DFT results

## Ag3Pt in Pm-3m
PET-MAD-S 1.6 (machine-learned potential) results
ΔH_mix from the Fm-3m end members Pt and Ag: -16.30 meV per atom